Task: estimate the r2SCAN + T-matrix and Boltzmann transport result for Zn on C's site in 3C-SiC (F-43m) (charge +4, Zn relaxed off the site, like an interstitial beside a vacancy, no free-carrier scattering, 1e20 defects/cm³) (remark: this method missed its lab check on dopants that give free carriers; the defect's scattering is probably a little low; may not be converged in the phonon mesh).
Answer: reduction of the lattice thermal conductivity at 300 K 66 % and added thermal resistivity at 300 K 3.8 m K/kW

Task: estimate the HSE06 (partly with r2SCAN force constants) + T-matrix and Boltzmann transport result for gadolinium at a substitutional site (Gd_C) in diamond (C) (defects of charge -1 at 1 × 10²⁰ cm⁻³, no scattering by free electrons or holes) (remark: the same calculation in r2SCAN missed its lab check on dopants that give free carriers; from a small supercell, whose images affect the defect strongly).
Answer: reduction of the lattice thermal conductivity at 300 K 85 % and added thermal resistivity at 300 K 2.3 m K/kW